Calculated properties

According to binary-encounter-Bethe (BEB) theory on G0W0 levels//ωB97X-D3(BJ), gaseous SnCl2(OH)2 (name: dichlorodihydroxotin) (remark: not checked against measurements) has an electron-impact total ionization cross section (TICS) at 15 eV of 1.30 Å², an electron-impact total ionization cross section (TICS) at 20 eV of 4.34 Å², an electron-impact total ionization cross section (TICS) at 30 eV of 8.72 Å², an electron-impact total ionization cross section (TICS) at 50 eV of 12.5 Å², an electron-impact total ionization cross section (TICS) at 70 eV of 13.4 Å² and an electron-impact total ionization cross section (TICS) at 100 eV of 13.2 Å².